Simulation summary

According to r²SCAN + T-matrix and Boltzmann transport, cadmium substituting for silicon (Cd_Si) in 4H-carborundum [P63mc, #186] (4H polytype, hexagonal (h) Si site, charge -2, no free-carrier scattering, 1e20 defects/cm³) (remark: this method missed its lab check on dopants that give free carriers; the defect's scattering is probably a little low) has an average phonon-defect scattering rate at 2 THz due to force-constant changes only of 0.074 ns⁻¹, an average phonon-defect scattering rate at 3 THz due to force-constant changes only of 0.41 ns⁻¹, an average phonon-defect scattering rate at 4 THz due to force-constant changes only of 1.6 ns⁻¹, an average phonon-defect scattering rate at 6 THz due to force-constant changes only of 27 ns⁻¹, an average phonon-defect scattering rate at 8 THz due to force-constant changes only of 140 ns⁻¹ and an average phonon-defect scattering rate at 12 THz due to force-constant changes only of 75 ns⁻¹.